Calculated properties

According to r2SCAN on HSE06 geometries, a nearest-neighbor Si<sub>i</sub>–Ge<sub>Si</sub> pair in Si-I (charge -1, spin 1/2, about Cs symmetry, nucleus: Si with 4 Si at 2.35 to 2.36 Å, 4.33 Å from the atom with the most spin, mean of 2 alike) (remark: probably depends on the cell's size; sensitive to the k-mesh; the isotropic part lacks core polarization) has a Fermi-contact hyperfine coupling a for silicon-29 of -86.7 MHz and a ²⁹Si anisotropic hyperfine parameter b (with A∥ = a + 2b) of -1.92 MHz.
According to DD-PBE0 on HSE06 geometries, a nearest-neighbor H<sub>i</sub>–Ge<sub>Si</sub> pair in 4H-CSi (4H polytype, charge 0, spin 1/2, on the quasi-cubic site of Si, about Cs symmetry, nucleus: Si with 4 C at 1.88 to 1.89 Å, 3.95 Å from the atom with the most spin) (remark: this charge is never the stable one; the isotropic part lacks core polarization) has a Fermi-contact hyperfine coupling a for silicon-29 of -25.3 MHz and a ²⁹Si anisotropic hyperfine parameter b (with A∥ = a + 2b) of -3.76 MHz.
According to r2SCAN on HSE06 geometries, C<sub>O</sub> in alpha-quartz O<sub>2</sub>Si (space group P3<sub>2</sub>21, trigonal) (charge -1, spin 1/2, about C1 symmetry, nucleus: Si with 3 O at 1.64 to 1.65 Å and 1 C at 1.74 Å, 1.74 Å from the atom with the most spin) (remark: the isotropic part lacks core polarization) has a Fermi-contact hyperfine coupling a for silicon-29 of 50.1 MHz and a ²⁹Si anisotropic hyperfine parameter b (with A∥ = a + 2b) of -3.71 MHz.
At the PBEsol on HSE06 geometries level, a nearest-neighbor V<sub>Si</sub>–Ge<sub>Si</sub> pair in beta-N<sub>4</sub>Si<sub>3</sub> (charge -1, spin 1/2, about C1 symmetry, nucleus: Si with 4 N at 1.69 to 1.75 Å, 1.69 Å from the atom with the most spin) (remark: the isotropic part lacks core polarization) shows a Fermi-contact hyperfine coupling a for silicon-29 of 19.7 MHz and a ²⁹Si anisotropic hyperfine parameter b (with A∥ = a + 2b) of -1.09 MHz.
At the PBEsol on HSE06 geometries level, a vacancy of Si in zinc-blende SiGe (space group F-43m) (an ordered alloy, charge +1, spin 1/2, about C3v symmetry, nucleus: Si with 4 Ge at 2.40 to 2.41 Å, 6.11 Å from the atom with the most spin, mean of 3 alike) (remark: sensitive to the k-mesh; the isotropic part lacks core polarization) shows a Fermi-contact hyperfine coupling a for silicon-29 of -11.9 MHz and a ²⁹Si anisotropic hyperfine parameter b (with A∥ = a + 2b) of -2.05 MHz.
According to r2SCAN on HSE06 geometries, Sb<sub>Si</sub> in sinoite (N<sub>2</sub>OSi<sub>2</sub>) (charge 0, spin 1/2, about C1 symmetry, nucleus: Si with 1 O at 1.64 Å and 3 N at 1.71 to 1.73 Å, 3.09 Å from the atom with the most spin) (remark: the isotropic part lacks core polarization) has a Fermi-contact hyperfine coupling a for silicon-29 of 9.47 MHz and a ²⁹Si anisotropic hyperfine parameter b (with A∥ = a + 2b) of -0.89 MHz.